DFT results

Within PBEsol, Nb₄W₂RhCu (space group R3̄m) is found to have a lowest optical phonon at the zone centre (negative if imaginary) of 99.78 cm⁻¹.

rhombohedral S (space group R-3) was studied in PET-OMAD-S+D3(BJ) (machine-learned potential), where its lowest optical phonon at the zone centre (negative if imaginary) equals 109.6 cm⁻¹.

Within PBEsol, Ni₈N (space group P4₂/mnm) is found to have a lowest optical phonon at the zone centre (negative if imaginary) of -53.57 cm⁻¹.

Within PET-OMAD-S (machine-learned potential), Tl₄HClBr₂ (space group P2/m) is found to have a lowest optical phonon at the zone centre (negative if imaginary) of -173.0 cm⁻¹.

Within PET-MAD-S 1.6+D3(BJ) (machine-learned potential), ZrSnPtS₆ (space group P3m1) is found to have a lowest optical phonon at the zone centre (negative if imaginary) of 28.03 cm⁻¹.

Within CAM-B3LYP, CaLu₂O₄ (space group Fd3̄m) is found to have a lowest optical phonon at the zone centre (negative if imaginary) of 76.96 cm⁻¹.

Cs₂InBr₅ (space group P4/mmm) was studied in PBEsol, where its lowest optical phonon at the zone centre (negative if imaginary) equals 27.87 cm⁻¹, its mean electronic relative permittivity equals 3.182 and its long-wavelength refractive index (mean over directions) equals 1.784.

Within r2SCAN+D3(BJ), C9H6FeO8 (space group P-1) (at 1.5 GPa) is found to have a lowest optical phonon at the zone centre (negative if imaginary) of 42.73 cm⁻¹.

Within PET-OMat-S (machine-learned potential), InB6N4P3 (space group Imm2) is found to have a lowest optical phonon at the zone centre (negative if imaginary) of 103.7 cm⁻¹.

Within PET-OMAD-S (machine-learned potential), CGe₁₃Si₂ (space group P3m1) is found to have a lowest optical phonon at the zone centre (negative if imaginary) of 31.75 cm⁻¹.

Within LDA, Co₄Zn₃Sn (space group I4/mmm) is found to have a lowest optical phonon at the zone centre (negative if imaginary) of 125.5 cm⁻¹.

Within PET-OMat-S (machine-learned potential), Sc₂InAlN₄ (space group P4mm) is found to have a lowest optical phonon at the zone centre (negative if imaginary) of -180.7 cm⁻¹.

TiPdS2 (space group P-6m2) was studied in MACE-MPA-0 (machine-learned potential), where its lowest optical phonon at the zone centre (negative if imaginary) equals 85.03 cm⁻¹.

In₂WBr₆ (space group Fm3̄m) was studied in MACE-MPA-0 (machine-learned potential), where its lowest optical phonon at the zone centre (negative if imaginary) equals -35.35 cm⁻¹.

ScTi₂AsO₆ (space group R3) was studied in SevenNet-l3i5 (machine-learned potential), where its lowest optical phonon at the zone centre (negative if imaginary) equals 147.8 cm⁻¹.

Within r2SCAN+D3(BJ), C12H4N4S3 (space group Pna21) (at 3 GPa) is found to have a lowest optical phonon at the zone centre (negative if imaginary) of 29.44 cm⁻¹.